Calculations on a C atom (in C8H24N4Ta; bonded to 3 H and N; one of 8 alike) of the adsorbed product of the step Ta(NMe2)5 → Ta(NMe2)4* + NMe2* on clean Ir(111) (coverage 0.98 × 10¹⁴ cm⁻²) with RPBE ΔSCF on r2SCAN+rVV10 geometries (remark: not checked against measurements; the product may have lower forms) yield a C 1s BE shift (adsorbate-free surface WF added, ref. C bonded to 3 H and N in PDMAT gas) of -0.33 eV.
Calculations on a defect pair of Si-site Be and Si-site P in 4H-silicon carbide (P63mc, no. 186) (4H polytype, charge 0, spin 1/2, on the hexagonal site of Si and the quasi-cubic site of Si, about C1 symmetry, nucleus: C with 4 Si at 1.89 to 1.90 Å, 2.96 Å from the atom with the most spin) with HSE06 yield a carbon-13 contact hyperfine coupling of 12.3 MHz, a dipolar part of the ¹³C hyperfine interaction, (A∥ − A_iso)/2 of 6.88 MHz, a spin-up minus spin-down electron count in the atom's Voronoi cell of 0.060 electrons, an atomic s spin population ρs (PAW sphere) of 0.003 electrons and an atomic p spin population ρp (PAW sphere) of 0.037 electrons.